Simulation summary

According to PBEsol on rescaled r²SCAN geometries, P bound to the Ir vacancy in iridium monosilicide (Pnma) (P next to 5 Ir, one Si atom moved from its own site to a site of Ir, including the vacancy's formation, P taken from P2 gas, removed Ir referred to the pure element) (remark: not checked against measurements) has a solution energy without ZPE correction of 0.83 eV and a ΔE_sol (with r2SCAN ZPE correction) of 0.87 eV.
According to PBEsol on HSE06 geometries, Zn at the La position in hexagonal lanthanum sesquioxide (charge -2, spin 1/2, about Cs symmetry, nucleus: La with 7 O at 2.39 to 2.73 Å, 5.54 Å from the atom with the most spin) (remark: this charge is never the stable one) has an atomic spin population (Voronoi partitioning) of 0.004 electrons.
According to PBEsol, fluorine atoms randomly occupying ruthenium lattice sites in ruthenium monoaluminide (Pm-3m) (11.8 per 100 lattice sites, or 24% of the Ru sites) (remark: the lattice partly rebuilt itself on relaxing) has an atomic RMSD from ideal lattice sites of 0.53 Å and a greatest principal strain in any simulation cell with respect to the perfect crystal of equal volume, uncertain by ≤2 points of 0.5 %.
According to HSE06, Al on Zr's site next to a vacancy of O in monoclinic ZrO2 (P21/c) (charge 0, spin 1/2, on the O site with 3 Zr at a mean 2.09 Å, about C1 symmetry, nucleus: Zr with 7 O at 2.07 to 2.29 Å, 3.4 Å from the atom with the most spin) (remark: hardly checked against measurements for such a metal; much of the isotropic part may be the PAW potential's error; the isotropic part is numerically unsure by about 3 MHz; the orbital term is left out, and may be large; the isotropic part lacks core polarization) has an isotropic hyperfine parameter a for zirconium-91 of -10.3 MHz.
According to PBEsol on HSE06 geometries, Cd at the Ga position paired with Mg at the Ga position in wurtzite gallium mononitride (P63mc) (charge 0, spin 1, about Cs symmetry, nucleus: Ga with 4 N at 1.92 to 1.95 Å, 3.82 Å from the atom with the most spin, mean of 2 alike) (remark: the isotropic part lacks core polarization) has an A_iso(⁶⁹Ga) of -12.6 MHz and a ⁶⁹Ga anisotropic hyperfine parameter b (A∥ = a + 2b) of 1.02 MHz.
At the r²SCAN-D4//rev-vdW-DF2 level, the sublimation 1/2 Mg2(hmds)2(C4H9)2(s) → MgC10H27NSi2(g) (C4H9 has SMILES [CH2-]CCC) (molecular crystal, space group C2/c, 2 formula units per primitive cell) (remark: the same calculation in rev-vdW-DF2 missed its lab check on differences between like compounds) shows a static energy of sublimation ΔE_sub, phonons and molecular vibrations excluded of 170.2 kJ mol⁻¹ and a sublimation enthalpy at 298 K from the static energy with a −2RT correction of 165.2 kJ mol⁻¹.
At the DD-PBE0 level, one Cl atom replacing one O atom in amorphous In-Ga oxide (In:Ga atomic ratio 2:1) (at an O site originally bonded to Ga at 1.87 Å, Ga at 1.89 Å, In at 2.41 Å, In at 2.47 Å) (remark: a learned potential made the glass; not checked against measurements; one site in one model; includes a lasting rearrangement of the glass) shows an energy change on filling the oxygen vacancy from ½Cl2 (charge 0 before and +1 after, Fermi level at the conduction band edge, negative if favourable) of -1.89 eV and an energy change on filling the oxygen vacancy from ½Cl2 (charge +2 before and +1 after, Fermi level at the conduction band edge, negative if favourable) of -1.98 eV.
According to r²SCAN-D4/SMD//B3LYP-D4, the reaction of H3PO4 with SiF3–N(CH3)SiH3 (model compound for SiCN) that cleaves the Si–N linkage in aqueous solution (3 further explicit waters, etchant at 1 mol/L, associative path) (remark: this method missed its lab check; the change with temperature is unreliable; rough, as its top isn't a saddle; ωB97M-V's Si-N barriers are far below those from measured etch rates) has a log10 of the pseudo-first-order Eyring rate constant per bond in s⁻¹ at 80 °C and 1 mol/L etchant of 6.2 and a log10 of the pseudo-first-order Eyring rate constant per bond in s⁻¹ at 160 °C and 1 mol/L etchant of 5.6.
According to r²SCAN+rVV10, the band of the Si-O stretch of OH bonded to Si (mixed with the motion of the slab's own bonds; bend of OH bonded to Hf and Si; 5 modes per cell) at the reacting site after the step O-H* + Hf(OMe)4 → O-Hf(OMe)3* + MeOH on α-cristobalite SiO2(101) surface with 4.9 single silanol groups per nm² (1.6 nm² cell) (remark: such values missed their lab check in r2SCAN+rVV10; the product may have lower forms) has a minimum harmonic wavenumber among the band's modes of 958 cm^-1 and a maximum harmonic wavenumber among the band's modes of 1004 cm^-1.
According to PBEsol (partly with r²SCAN force constants) + T-matrix and Boltzmann transport, Ba at the Ga position in beta-gallium sesquioxide (C2/m) (tetrahedral Ga site, charge -1, no free-carrier scattering, 1e20 defects/cm³) (remark: the same calculation in r2SCAN missed its lab check on dopants that give free carriers; the defect's scattering is probably a little low) has an average phonon-defect relaxation rate 1/τ at 1.5 THz, force-constant change only of 39 ns⁻¹, an average phonon-defect relaxation rate 1/τ at 2 THz, force-constant change only of 230 ns⁻¹, an average phonon-defect relaxation rate 1/τ at 3 THz, force-constant change only of 140 ns⁻¹, an average phonon-defect relaxation rate 1/τ at 4 THz, force-constant change only of 130 ns⁻¹ and an average phonon-defect relaxation rate 1/τ at 6 THz, force-constant change only of 120 ns⁻¹.
According to ωB97M-V/C-PCM//B3LYP-D4, the aqueous cleavage of the Ge-O bond of GeH(SiH3)2-OH (a cluster model of SiGe) by OH⁻ (3 further explicit waters, etchant at 1 mol/L, associative path) (remark: this method missed its lab check; the change with temperature is unreliable) has a log10 of the pseudo-first-order Eyring rate constant per bond in s⁻¹ at 80 °C and 1 mol/L etchant of 6.3.
At the r²SCAN+rVV10 on rescaled PBEsol geometries level, adsorbed H* on the (110) facet of nickel monoaluminide (Pm-3m) (unreconstructed, with the step along [1-11], on the vicinal (5 4 -1) surface with terraces 10.5 Å wide, one H per 9.9 Å of step, with H at the step, bonded to 1 Ni of the step's edge and 1 Al of the step's edge) (remark: not checked against measurements) shows a relative energy ΔE with respect to the most favorable terrace site of -0.09 eV.
At the rev-vdW-DF2 level, CF2 on the (100) surface of rhodium shows a d(C_ads–Rh_surf), shortest of 2.03 Å and a length of the F–C bond in the adsorbed state of 1.36 Å.
At the rev-vdW-DF2 with spin-orbit coupling level, a parallel bilayer of CdI2-type ZnBr2 on GaSe in AbbA CaB stacking (sites lettered from the bottom, anions in capitals, strained to a common lattice) (remark: not checked against measurements) shows a highest valence-band energy minus the top-side vacuum energy, at 0.21 of the way from the Γ point to the K point of -5.856 eV, a layer-resolved VBM weight (layer 1, numbered bottom to top) of 94 %, a layer-resolved VBM weight (layer 2, numbered bottom to top) of 6 %, an EC(Γ) − E_vac,top of -4.070 eV, a fraction of the CBM state localized on layer 1 from the bottom of 74 % and a fraction of the CBM state localized on layer 2 from the bottom of 26 %.
At the PBEsol level, the band of the bend of CH bonded to two C (mixed with the skeletal bend at C bonded to two C and Si; the 8th highest in wavenumber of 9 such; one mode per cell) at the reacting site after the step Si-H* + SiPh(OMe)3 → Si-SiPh(OMe)2* + MeOH on Si(100)-(2×1), with one H on each dimer atom (1.2 nm² cell) (remark: not checked against measurements; the product may have lower forms; rough, from few k-points) shows an infrared intensity per cell, sum of the two in-plane polarizations of 3.1 km/mol.
At the ωB97M-V//ωB97X-D3(BJ) level, the gas-phase dissociation WOCl4(py) → WCl4(py) + O (py: pyridine) (remark: not checked against measurements) shows a dissociation energy at 0 K of 5.54 eV.